DFT results

1. bixbyite indium oxide (space group Ia-3), In vacancy (V_In), on In bonded to 6 O at 2.19 Å on average, magnetization 1 μB per cell at charge 0 and 0 μB per cell at charge -1: r²SCAN + one-dimensional multiphonon theory with HSE06 coupling (remark: one charge is never the lowest (negative U); a lower electronic state was found; other routes probably dominate; such values missed their lab check badly, and real capture can be far faster) direct multiphonon capture cross-section at 300 K (electron capture at charge 0) 1.5e-22 cm²
2. adsorbate-free Cu(111), surface Cu atom (bonded to 9 Cu, and to Cl of the adsorbate; level with the adsorbate-free surface's top heavy atom; one of 6 alike) beside reacted GeCl2 (split into Ge (on Cu) and 2 × Cl (on Cu)), surface concentration Γ = 1.14 nm⁻²: r²SCAN on r²SCAN+rVV10 geometries (remark: other products may be lower) Bader charge of Cu (ground state) 0.15 e, Bader charge of Cu (with the core hole, counting its charge) 0.65 e, range of the initial-state Cu 2p3/2 shifts over the like atoms (highest less lowest) 0.08 eV
3. amorphous phase of In-Ga-Zn-O with 3:1:2 cation stoichiometry, In atom (bonded to 5 O; 2.76 Å from the defect) at an O vacancy holding one H (charge -1; as H on metal; the missing O was bonded to 3 In and 1 Zn; nearest metals Zn at 1.7 Å, In at 2.1 Å, In at 2.4 Å, In at 2.5 Å and In at 3.5 Å): HSE06 on r²SCAN geometries (remark: such values missed their lab check, which had only other elements; a learned potential made the glass; it may ionize in a larger cell; metals trap two of the electrons, and in HSE06 such forms are almost never as stable as charge +1) quadrupole coupling C_Q of ¹¹⁵In -252 MHz
4. a free-standing (100) film of 6 cation layers cut from β (C2/m) Ga2O3, indexed on a 12.2 × 3.0 × 5.8 Å cell, 2×1 cell, with 1 NH3 taken up on each face per 35 Å² cell: r²SCAN+rVV10 (remark: not checked against measurements) change from the bulk in the spacing between cation layers 1 and 2 (counted from the surface, mean of both faces) 0.0 %, change from the bulk in the spacing between cation layers 2 and 3 (counted from the surface, mean of both faces) -0.9 %, change from the bulk in the spacing between cation layers 3 and 4 (counted from the surface, mean of both faces) -0.1 %
5. Mo in place of one Al atom 1.1 Å below the Al-terminated Al3Ta(110) surface: BEEF-vdW on rescaled rev-vdW-DF2 geometries (remark: the same calculation in rev-vdW-DF2 missed its lab check on pure metals) substitution energy (Mo taken from solid Mo, Al returned to solid Al) 1.03 eV, segregation energy (from the like site 4.0 Å deep, negative if this site is favored) -0.33 eV
6. NF3 adsorbed on bare Si(100), with buckled dimers (p(2×2)), coverage 0.85 per nm², intact: rev-vdW-DF2//r²SCAN+rVV10 (remark: the same calculation in r2SCAN+rVV10 missed its lab check; at best metastable, as a reacted form is lower in r2SCAN+rVV10) adsorption energy (negative if bound) -0.20 eV
7. amorphous phase of In-Ga-Zn-O with 2:1:1 cation stoichiometry, O atom (bonded to 2 In and 1 Ga; 3.93 Å from the defect) at interstitial H (charge -1; as a hydroxyl; nearest metals In at 2.7 Å, In at 2.8 Å, In at 2.9 Å, Ga at 2.9 Å and Ga at 2.9 Å): LAK on r²SCAN geometries (remark: such values missed their lab check; a learned potential made the glass; metals trap two of the electrons, and in HSE06 such forms are almost never as stable as charge +1; includes a lasting rearrangement of the glass) quadrupole coupling C_Q of ¹⁷O 3.31 MHz
8. H/GaN(0001), with the reaction site excluded from the H coverage, reaction NH3(g) + Cl* → NH2* + HCl(g) (exchange with a surface group; the molecule's H atom bonds to the surface group's Cl atom, and the rest of the molecule stays on the surface) at a surface Ga atom, 0.75 ML H coverage, H on an adjacent Ga, 1.05 nm² surface cell: r²SCAN+rVV10 zero-point correction to the adsorption energy before reaction 0.14 eV, zero-point correction to the reaction energy (from the separated reactants to the separated products) -0.04 eV
9. missing O atom near the interface of an Al2O3 film on GaN(0001), 0.8 Å into the amorphous Al2O3 from interface 1, the Ga face, (0001), of GaN against Al2O3, at a site bonded to 2 Al + 1 Ga, Fermi level at the VBM of GaN, against O2 molecules: DFT-r2SCAN (remark: one site in one model; a lower structure may be missing; not checked against measurements) formation energy (charge +2) 2.45 eV
10. antipolar orthorhombic (Pbca) ZrO2 doped with 12.5 cat.% In, charge-compensated by oxygen vacancies on 3.12% of the O sites, zero stress, one Zr28In4O62 special quasirandom structure (SQS): r²SCAN+rVV10 mean Bader charge of In 2.00 e, mean Bader charge of Zr 2.68 e, mean Bader charge of O -1.34 e
11. a single Mo adatom on bare TaC(100), unreacted with the surface: RPBE (remark: the same calculation in r2SCAN+rVV10 missed its lab check) binding energy against the free atom (positive if bound) 2.80 eV
12. fcc aluminum, Ni substitutional (Ni_Al): DFT-r2SCAN (remark: the same calculation in PBEsol missed its lab check) relaxation volume -9.3 Å³, slope of the formation energy with tensile biaxial strain in the (111) plane 64 meV/%, slope of the formation energy with tensile strain under uniaxial stress along [100] 18 meV/%